Computed values

1. FeCoPt (C2/m), +3% biaxial strain in the (100) plane, other dimensions held: DFT-PBEsol (remark: doubtful) strain energy 33.33 meV per atom
2. Ga$_3$AlP$_2$As$_2$ (Pm), -1.6% biaxial strain in the (001) plane: DFT-PBE cell volume per atom 22 Å³/atom
3. HgZnSSe (P3m1), +1.6% biaxial strain in the (0001) plane: DFT-r2SCAN cell volume per atom 25 Å³/atom
4. BeSiCSe, two-dimensional crystal: PBE+D3(BJ) (remark: doubtful) electron affinity χ 3.9 eV
5. CuZn7C2 (P4/mmm): DFT (LDA) density 7.004 g/cc, average nearest-neighbour interatomic distance 2.148 Å, lattice parameter a 5.765 Å, cell parameter along the c axis 3.890 Å, avg. 1NN shell distance (Zn site) 2.598 Å
6. MgGeO$_2$ (Amm2): rev-vdW-DF2 calculated E$_{gap}$ 1.0 eV
7. TiSF2 (P4/mmm), on the lattice of HfSF2: AM05 C$_{33}$ 160.0 GPa, C$_{44}$ 33.39 GPa, Poisson's ratio from the Hill-averaged bulk and shear moduli 0.162, longitudinal wave speed c$_L$ in a polycrystal 6.517 km s⁻¹, transverse sound velocity v$_t$ of the polycrystalline aggregate 4.139 km s⁻¹, θ$_D$ from the mean sound velocity 495.3 K
8. WMoN$_2$ (P6$_3$/mmc), -1.5% biaxial strain in the (0001) plane: vdW-DF-cx near-Fermi-level density of states (DOS, window half-width ≈ 0.2 eV) 0.329 states/eV per atom
9. W$_3$MoSe$_4$Te$_4$ (Pmm2), +2% uniaxial strain along [001]: PBE+D3(BJ) calculated E$_{gap}$ 0.7 eV
10. GeHfO$_4$ (Cmmm): PBE0@PBE calculated E$_{gap}$ 4.2 eV
11. ZrTi$_3$O$_8$ (Cm), +0.8% biaxial strain in the (100) plane: r²SCAN+D3(BJ)-ATM calculated E$_{gap}$ 3.2 eV
12. GaAl$_3$N$_4$ (P3m1): DFT-PBE (remark: without LO-TO splitting) highest optical phonon frequency at Γ 794 1/cm